Simulation summary

Task: estimate the PBEsol result for Pd2GeSi (P21) (+2.4% biaxial strain in the (001) plane).
Answer: distance from Pd to its farthest first-shell neighbor 3.033 angstrom and strain perpendicular to the (001) plane -3.760 %

Q: What does r²SCAN give for PdPt2IrSi4 (No. 6) (+2% biaxial strain in the (001) plane)?
A: The distance from Pd to its farthest first-shell neighbor is 2.934 angstrom and the strain perpendicular to the (001) plane is -1.699 %.

Task: estimate the PBE result for TaTiPd2Si4 (Pm) (at 2.5 GPa).
Answer: distance from Pd to its farthest first-shell neighbor 2.664 angstrom and ΔV/V -1.875 %

Q: What does PBEsol give for PdNiGe2 (P21/m) (-1.5% uniaxial strain along [010])?
A: The distance from Pd to its farthest first-shell neighbor is 2.903 angstrom and the average Poisson strain is 0.623 %.

Q: What does PBEsol give for NiPd2PtSi4 (No. 6) (at 1.5 GPa)?
A: The distance from Pd to its farthest first-shell neighbor is 2.834 angstrom and the ΔV/V is -0.823 %.

Q: What does PBEsol give for Pb4Pd (No. 68) (-0.5% uniaxial strain along [010])?
A: The distance from Pd to its farthest first-shell neighbor is 2.901 angstrom and the average Poisson strain is 0.204 %.

Q: What does r²SCAN give for PdPtSi2 (No. 31) (at 6 GPa)?
A: The distance from Pd to its farthest first-shell neighbor is 2.883 angstrom and the ΔV/V is -3.079 %.

Q: What does LDA give for Ni2PdPtSi4 (No. 6) (-2% biaxial strain in the (010) plane)?
A: The distance from Pd to its farthest first-shell neighbor is 2.817 angstrom and the strain perpendicular to the (010) plane is 2.627 %.

Task: estimate the PBEsol result for Ni2PdFe3 (No. 12) (+1% biaxial strain in the (001) plane).
Answer: distance from Pd to its farthest first-shell neighbor 2.612 angstrom and strain perpendicular to the (001) plane -0.864 %